Simulation summary

1. Mg2As2Te2Se3 (P-3m1), temperature: 600, carriers: electrons, doping: 19: r2SCAN mobility of electrons at 600 K by AMSET along the second-best axis 47 cm²/(V s), share of polar phonons in the pure crystal's scattering of electrons at 600 K 95 %, rate at which polar phonons scatter electrons in the pure crystal at 600 K 126.4 per ps, mobility with 10¹⁹ electrons per cm³ at 600 K by AMSET 31 cm²/(V s), conductivity with 10¹⁹ electrons per cm³ at 600 K by AMSET 50 S/cm, peak power factor with electrons at 600 K by AMSET along the best axis 28.7 μW/(cm K²)
2. PbSn2GeTe4 (Cm), temperature: 600, carriers: electrons, doping: 19: r2SCAN mobility of electrons at 600 K by AMSET along the second-best axis 152 cm²/(V s), share of polar phonons in the pure crystal's scattering of electrons at 600 K 82 %, rate at which polar phonons scatter electrons in the pure crystal at 600 K 44.4 per ps, mobility with 10¹⁹ electrons per cm³ at 600 K by AMSET 161 cm²/(V s), conductivity with 10¹⁹ electrons per cm³ at 600 K by AMSET 263 S/cm, peak power factor with electrons at 600 K by AMSET along the best axis 37.1 μW/(cm K²)
3. InGaTe5 (I-4), temperature: 600, carriers: electrons, doping: 19: r2SCAN mobility of electrons at 600 K by AMSET along the second-best axis 37 cm²/(V s), share of polar phonons in the pure crystal's scattering of electrons at 600 K 95 %, rate at which polar phonons scatter electrons in the pure crystal at 600 K 95.0 per ps, mobility with 10¹⁹ electrons per cm³ at 600 K by AMSET 46 cm²/(V s), conductivity with 10¹⁹ electrons per cm³ at 600 K by AMSET 74 S/cm, peak power factor with electrons at 600 K by AMSET along the best axis 34.8 μW/(cm K²)
4. ordered Sn0.5Ge0.5S (P2_1/c), temperature: 600, carriers: electrons, doping: 19: r2SCAN mobility of electrons at 600 K by AMSET along the second-best axis 36 cm²/(V s), share of polar phonons in the pure crystal's scattering of electrons at 600 K 92 %, rate at which polar phonons scatter electrons in the pure crystal at 600 K 110.7 per ps, mobility with 10¹⁹ electrons per cm³ at 600 K by AMSET 35 cm²/(V s), conductivity with 10¹⁹ electrons per cm³ at 600 K by AMSET 57 S/cm, peak power factor with electrons at 600 K by AMSET along the best axis 55.4 μW/(cm K²)
5. MoTe2 (R-3m), temperature: 600, carriers: electrons, doping: 19: r2SCAN mobility of electrons at 600 K by AMSET along the second-best axis 109 cm²/(V s), share of polar phonons in the pure crystal's scattering of electrons at 600 K 76 %, rate at which polar phonons scatter electrons in the pure crystal at 600 K 15.5 per ps, mobility with 10¹⁹ electrons per cm³ at 600 K by AMSET 58 cm²/(V s), conductivity with 10¹⁹ electrons per cm³ at 600 K by AMSET 93 S/cm, peak power factor with electrons at 600 K by AMSET along the best axis 80.6 μW/(cm K²)
6. HgZnSnTe4 (I-4), temperature: 600, carriers: electrons, doping: 19: r2SCAN mobility of electrons at 600 K by AMSET along the second-best axis 43 cm²/(V s), share of polar phonons in the pure crystal's scattering of electrons at 600 K 96 %, rate at which polar phonons scatter electrons in the pure crystal at 600 K 101.5 per ps, mobility with 10¹⁹ electrons per cm³ at 600 K by AMSET 30 cm²/(V s), conductivity with 10¹⁹ electrons per cm³ at 600 K by AMSET 49 S/cm, peak power factor with electrons at 600 K by AMSET along the best axis 21.4 μW/(cm K²)